Simulation summary

Calculations on the tellurium-hydrogen pair (Te_As–Hᵢ) in GaAs (gallium monoarsenide) (charge 0, C3v symmetry, local vibrational mode: the highest of 2, mainly a stretch of Ga-H) with r²SCAN (remark: the neighbours' giving way would lower it by roughly 1%) yield a ν_anh(0→1) of the uncoupled mode of 1643 cm^-1, a first overtone ν02 (anharmonic) of 3226 cm^-1, an anharmonically corrected fundamental band position after H-to-D exchange of 1180 cm^-1, a ν(H)/ν(D) (anharmonic) of 1.392 and an anharmonic frequency shift relative to the harmonic value of -3.6 %.
Calculations on an O atom (bonded to 2 In and 1 Ga at 1.83 to 2.15 Å) in a-InGaO (In:Ga = 1:1) (defect-free, quenched sample 8) with r²SCAN with semicore states (remark: such values missed their lab check; a learned potential made the glass) yield a C_Q(¹⁷O) of 4.15 MHz.
Calculations on one H2O molecule in Hf₂Si₂O₅N₂ (amorphous) (at one cell's bottleneck, in a ring of 3 Hf, 2 Si, 1 N and 4 O atoms, centred 1.84 Å from the nearest atom of the undisturbed glass, closest contact H to O 1.45 Å, at the transition state) with r²SCAN+rVV10 (remark: a learned potential made the glass; for the intact gas, which may also react with the glass) yield a maximum guest harmonic frequency in the frozen-host approximation of 3710 cm^-1, a 2nd highest harmonic frequency of the guest (host atoms fixed) of 3100 cm^-1, a 3rd highest harmonic vibrational wavenumber of the guest in the rigid glass of 1620 cm^-1, a 4th highest harmonic vibrational wavenumber of the guest in the rigid glass of 1110 cm^-1, a 5th highest harmonic vibrational wavenumber of the guest in the rigid glass of 810 cm^-1 and a 6th highest harmonic vibrational wavenumber of the guest in the rigid glass of 540 cm^-1.
Calculations on [AsO₂(HPO₄)(OH)]²⁻(aq) (tetrahedral, singlet, ligand bound by 1 phosphoryl O, protonated at phosphoryl O; ligand, in any protonation state: phosphate) with ωB97M-V/SMD//B3LYP-D4 with no outer waters yield an As–ligand phosphoryl O Wiberg bond index of 0.62, a minimum Wiberg index of the As=O bonds of 1.07, a highest As–oxo Wiberg bond order of 1.17 and an As-OH bond order (Wiberg) of 0.72.
With PBEsol ΔSCF on r²SCAN+rVV10 geometries, we obtain for a surface O atom (bonded to 2 Hf; 1.0 Å below the adsorbate-free surface's top heavy atom) beside the adsorbed product of the step O-H* + O-Hf(NEtMe)3* → (O)2Hf(NEtMe)2* + HNEtMe (earlier: Hf(NEtMe)4 binds at O-H and loses NEtMe as HNEtMe) on OH-terminated amorphous HfO₂ (6.7 OH nm⁻²) (coverage 0.84 per nm²) (remark: its lab check passed, but had no case like this; one small patch, and a learned potential made the glass; the product may have lower forms) an O 1s BE (vs. E_vac of the adsorbate-free surface, one-point calibration to experiment) of 534.00 eV and a XPS chemical shift of O 1s from the substrate component of -0.51 eV.
With DD-r²SCAN, we obtain for an iron-on-aluminum substitution (Fe_Al) in AlAs (aluminium arsenide) (in its lowest form at each charge) (remark: not checked against measurements) an Ω_rel for q = -1 with EF at the valence-band maximum of 1.9 Å3, a relaxation volume in charge state -1 with the Fermi level at the conduction band minimum of 4.9 Å3, a slope of defect formation energy vs. (001) biaxial tensile strain, charge state -1, Fermi level at VBM of -10 meV/% and a dE^f/dε under [110] uniaxial tension, charge state -1, EF = EV of -5 meV/%.
Calculations on a bismuth-on-gallium substitution (Bi_Ga) in cubic ordered Ga₀.₈₇₅Al₀.₁₂₅As [F-43m] (an ordered alloy, on the 4a site with 4 As neighbours at a mean 2.46 Å) with r²SCAN with HSE06 band edges (remark: unreliable, as a larger cell changes the relaxation energy greatly) yield a relaxation energy E_rel (hole capture, initial charge 0) of 0.19 eV and a ⟨ħω⟩ (h⁺ capture, initial q = 0) of 19 meV.
With LDA on r²SCAN+rVV10 geometries, we obtain for an unsupported (100) nanosheet of 6 cation layers taken from the θ polymorph of Al₂O₃ (C2/m) (indexed on a 11.8 × 2.9 × 5.6 Å cell, 2×1 cell, with 1 × (O replaced by 2 Cl) on each face per 33 Å² cell) (remark: not checked against measurements) a surface energy (mean of both faces, relative to the crystal and free HCl and H2O at 0 K) of 1.1 J m-2, a relative energy with respect to bulk α (corundum-type, R-3c) and isolated HCl and H₂O molecules at 0 K of 307.8 meV per cation, an energy of the parent crystal relative to bulk α (corundum, R-3c) of 127.8 meV per cation, a reaction energy relative to the bare film per O replaced by 2 Cl, consuming HCl and releasing H₂O (negative if favorable) of 0.303 eV and an absolute vacuum-level difference between the two surfaces of 0.00 eV.